Simulation summary

PET-MAD-S 1.6+D3(BJ) (machine-learned potential) gives ordered Mg0.5Zn0.5PbBr4 in C2/m, no. 12 (remark: without LO-TO splitting) a highest phonon wavenumber at q = 0 (without LO–TO splitting) of 228 1/cm.

hybrid DFT (HSE06) gives CoGaHfOs in F-43m, no. 216 (with the lattice vectors of HfFeCoGa) (remark: without LO-TO splitting) a highest phonon wavenumber at q = 0 (without LO–TO splitting) of 261 1/cm.

DFT-PBEsol gives FrAg3S2 in C2/m a low-frequency dielectric constant of 7.4.

PET-OMAD-S (machine-learned potential) predicts that AsMg3P7Sr2 in Cm, no. 8 has a bulk modulus B_0 of 56 GPa.

DFT (LDA) gives H2RbSn in C2, no. 5 (remark: doubtful) a hole effective mass m_h* harmonically averaged over directions of 1.263 m₀.

r²SCAN+D4 gives PNO in I212121 (-1.6% uniaxial strain along [100]) a low-frequency dielectric constant of 6.0.

SevenNet-0 (machine-learned potential) gives K2Ca2BiAs in P4mm (-0.75% biaxial strain in the (001) plane) an atomic volume of 37.2 Å³/atom.

r²SCAN+rVV10 predicts that BaBi2OSr3 in Immm, no. 71 has a computed E_gap of 1.12 eV.

LMBJ gives AgCaH6Rh in F-43m, no. 216 a hole effective mass m_h* harmonically averaged over directions of 1.415 m₀.

TM predicts that Ni5SeZn in P4/mmm, no. 123 has a computed E_gap of 0.00 eV.

PET-MAD-S 1.6 (machine-learned potential) gives GaRhS in Pmn21, no. 31 (-1% [010] uniaxial strain) an atomic volume of 16.2 Å³/atom.

r²SCAN+D3(BJ) predicts that ordered InAl0.5Ga0.5O3 in Cm, no. 8 has a conduction-band effective mass of 0.28 m₀.

DFT-PBEsol gives Ba2PbSrTe4 in P2/m, no. 10 a min. optical phonon freq. at Γ (imag. as negative) of 35.83 1/cm, a mean electronic dielectric constant ε_∞ of 7.998 and a directionally averaged long-wavelength refractive index of 2.828.

hybrid DFT (HSE06) predicts that Hg4Mg2SSe5 in Cm, no. 8 (under biaxial strain of +1.5% in the (100) plane) has a min. optical phonon freq. at Γ (imag. as negative) of 27.51 1/cm.

DFT (r2SCAN) predicts that AgGaV2 in P4/mmm, no. 123 has a density of states N(E) averaged over approximately E_F ± 0.2 eV of 0.864 states/eV per atom, a ⟨v_F⟩ of 3.318 10⁵ m/s, a directionally averaged bare plasma frequency of 4.754 eV, a free-carrier plasma energy in the ab plane of 5.181 eV, a ħω_p,c of 3.757 eV and a ρ × λ (directional average) of 8.791 10⁻¹⁶ Ω m².

rVV10 gives Br2PtS in P21/m, no. 11 (under biaxial strain of -2% in the (100) plane) (remark: without LO-TO splitting) a highest phonon wavenumber at q = 0 (without LO–TO splitting) of 369 1/cm.

DFT (r2SCAN) gives CoPTa2 in Amm2, no. 38 a density of states N(E) averaged over approximately E_F ± 0.2 eV of 0.862 states/eV per atom, a ⟨v_F⟩ of 2.908 10⁵ m/s, a directionally averaged bare plasma frequency of 4.154 eV and a ρ × λ (directional average) of 9.510 10⁻¹⁶ Ω m².

r²SCAN+rVV10 gives ordered ZnPbAs0.5PSb0.5 in C2, no. 5 an atomic volume of 26.3 Å³/atom.

DFT (r2SCAN) gives CdSiAsP in I212121 a low-frequency dielectric constant of 12.9.

hybrid DFT (HSE06) gives AlBGa3P5 in R3m, no. 160 an atomic volume of 18.7 Å³/atom.

DFT-PBEsol gives AlAu2Mg in P63/mmc, no. 194 a bulk modulus B_0 of 113 GPa.

DFT (LDA) gives PbBi2O4 in R-3m a hole effective mass m_h* harmonically averaged over directions of 1.857 m₀.

PBEsol+D3 predicts that K2SiGeH6 in Pm has a hole effective mass m_h* harmonically averaged over directions of 2.551 m₀.

DFT (r2SCAN) predicts that K2SeSnTe in P21/m, no. 11 has a mean electronic dielectric constant ε_∞ of 5.927 and a directionally averaged long-wavelength refractive index of 2.435.